Simulation summary

Within HSE06, Ag2 Hg1 S1 Si1 Te3 (No. 8) is found to have a calculated minimum direct band gap of 1.084 eV.
Within HSE06, Li2 Pt1 Sr1 (No. 63) is found to have a near-Fermi-level density of states (DOS, window half-width ≈ 0.2 eV) of 0.267 states/eV per atom.